MgGe2O5 in No. 63 by DFT-LDA -> theoretical band gap 2.39 eV